When the band of the Ge-H stretch of GeH bonded to three Si (one mode per cell) at the reacting site after the step GeH4(g) → GeH3* + H* (at neighbouring atoms of two dimers in one row (bare Ge and bare Ge)) on clean (2 × 1) Si(001) surface (in-plane cell area of 2.4 nm²) is calculated with r2SCAN+rVV10 (remark: the product may have lower forms), the harmonic wavenumber is 2054 cm-1, the anharmonic wavenumber (Morse estimate) is 1974 cm-1 and the harmonic wavenumber with D in place of H is 1462 cm-1.
We ran r2SCAN+rVV10 on the band of the bend of OH bonded to Si (mixed with the Si-O stretch of OH bonded to Si; one mode per cell) at the reacting site before the step O-H* + HfCl4 → O-HfCl3* + HCl on SiO2 (amorphous, dried, strained and exposed Si sites, 1.4 free OH/nm²) (in-plane cell area of 1.5 nm²) (remark: such values missed their lab check in r2SCAN+rVV10; one small patch, and a learned potential made the glass) and found that its harmonic wavenumber is 854 cm-1.
We ran PBEsol on the band of the scissor of NH2 bonded to Hf and Si (the lower in wavenumber of 2 such; 2 modes per cell) at the reacting site after the step N-H* + Hf(OMe)4 → N-Hf(OMe)3* + MeOH on (0001) face of beta-Si3N4 carrying 6.0 NH2 sites and 6.0 NH sites per nm² (in-plane cell area of 1.5 nm²) (remark: such values missed their lab check in r2SCAN+rVV10; the product may have lower forms) and found that its harmonic wavenumber (intensity-weighted mean) is 1474 cm-1.
We ran PBEsol on the band of the torsion of OH bonded to Hf (mixed with the bend of OH bonded to Hf; the higher in wavenumber of 2 such; one mode per cell) at the reacting site after the step O-H* + HfI4 → O-HfI3* + HI on hydroxylated m-HfO2(-111) with 2.3 terminal and 2.3 bridging OH groups per nm² (in-plane cell area of 1.3 nm²) (remark: such values missed their lab check in r2SCAN+rVV10; the product may have lower forms) and found that its harmonic wavenumber is 541 cm-1.